Calculated properties

Crystal, Symmetry, Case, Method, Result
VCo2Ge, Fm-3m, on the lattice of VCo2Si, PBE, mean distance to the nearest neighbour 2.461 Å; mean distance from the Ge site to its 8 nearest neighbours 2.461 Å
intermetallic Ag2Cd, No. 139, "+1.5% equibiaxial strain in (001), other strain components zero", PBEsol, mean distance to the nearest neighbour 2.867 Å; shortest distance from Cd to its first shell of neighbours 2.888 Å; longest distance from Cd to its first shell of neighbours 3.436 Å
willemite-II Si3N4, I-43d, "-4.5% biaxial strain in the (110) plane, other dimensions held", PBEsol, mean distance to the nearest neighbour 1.695 Å; shortest distance from Si to its first shell of neighbours 1.692 Å; longest distance from Si to its first shell of neighbours 1.713 Å
HfRhGe (hafnium rhodium germanide), No. 189, "-3% equibiaxial strain in (0001), other strain components zero", r²SCAN, mean distance to the nearest neighbour 2.546 Å; shortest distance from Rh to its first shell of neighbours 2.446 Å; longest distance from Rh to its first shell of neighbours 3.074 Å